[r2SCAN+rVV10 with HSE06 band edges] chalcopyrite CuInTe2, Sn_In: luminescence band width at 300 K for capture of a hole by the defect with charge 0 = 0.24 eV
[r2SCAN] Cu2ZnSiSe4 (#31), neutral Vac_Zn, at the Zn-rich extreme: ΔEf = 1.4 eV
[HSE06] Li2Mg2P3O9N (#198), Cl_O, on the 12b lattice site at 0.01, 0.89, 0.21: (+/-) transition level above the valence band = 4.43 eV, (+/-) transition level below the conduction band = 3.02 eV
[r2SCAN with HSE06 band edges] Li6Ho(BO3)3 (#14), Li_Ho, in the growth environment that most promotes this defect (remark: further charges may be stable): defect formation enthalpy with the Fermi energy at midgap = 0.30 eV